First-principles data

HSE06 run on cubic Ir4ScSr (No. 216) finished: density of states within about 0.2 eV of the Fermi level = 0.683 states/eV per atom
PET-OMat-S (machine-learned potential) run on BaAuGe (P-6m2) (remark: without LO-TO splitting) finished: top optical phonon = 166 cm-1
r2SCAN run on NiSbO2 (C2221), +2% uniaxial strain along [100] finished: volume = 13.7 Å³/atom
PET-MAD-S 1.6 (machine-learned potential) run on monoclinic ordered In0.5Ga0.5Sb (No. 10) (remark: doubtful) finished: shear modulus (Hill average) = 17.75 GPa, Young's modulus (Hill average) = 47.47 GPa, Poisson's ratio (Hill average) = 0.337, longitudinal speed of sound in a polycrystal = 3.271 km/s, transverse speed of sound in a polycrystal = 1.621 km/s, elastic Debye temperature = 182.1 K